DFT results

| crystal | symmetry | method | lowest optical phonon at the zone centre (negative if imaginary) [cm⁻¹] |
|---|---|---|---|
| BaCo6As4 | I4/mmm | PBEsol | 76.70 |
| K2Hg2AsSb | P3m1 | PBEsol | 29.46 |
| Sc4Au2CuGa | R-3m | PBEsol | 50.88 |
| Cs5AuBr4 | I4/mmm | MACE-MPA-0 (machine-learned potential) | 11.15 |
| Ir5Pt | P4/mmm | PBEsol | 74.77 |
| CaCoSb2 | P4/nmm | PET-OMat-S (machine-learned potential) | 27.20 |
| Hf4VGa3 | I4/mcm | SevenNet-0 (machine-learned potential) | 45.98 |
| ScFeIrRh | F-43m | r2SCAN | 158.0 |